RPBE//r2SCAN+rVV10 run on NH2- and H-covered AlN(10-10), each outermost Al bearing one NH2 and each outermost N one H, reaction N-H* + N-Ta(NH2)4* → (N)2Ta(NH2)3* + NH3 (condensation; following N-H* + TaCl5 → N-TaCl4* + HCl and then N-TaCl4* + NH3 → N-TaCl3(NH2)* + HCl and then N-TaCl3(NH2)* + NH3 → N-TaCl2(NH2)2* + HCl and then N-TaCl2(NH2)2* + NH3 → N-TaCl(NH2)3* + HCl and then N-TaCl(NH2)3* + NH3 → N-Ta(NH2)4* + HCl; the grafted Ta is bonded to one N of the surface), 0.93 nm² simulation cell (remark: not checked against measurements; a surface group had already gained or lost an atom, unlike in the equation; the starting fragment isn't quite the equation's) finished: activation energy from an intermediate = 0.53 eV, reverse barrier (largest rise from a minimum to a saddle) = 0.38 eV
HSE06 run on 4H-SiC, Os_{Si} defect, 4H polytype, charge -1, spin 1/2, on the hexagonal site of Si, about Cs symmetry, nucleus: Si with 4 C at 1.88 to 1.90 Å, 3.09 Å from the atom with the most spin, mean of 2 alike finished: site spin magnetisation (Voronoi-cell integration) = 0.011 electrons, l = 0 projected spin population in the atom's PAW sphere = 0.002 electrons, p contribution to the site's PAW-sphere spin magnetisation = 0.003 electrons, d contribution to the site's PAW-sphere spin magnetisation = 0.001 electrons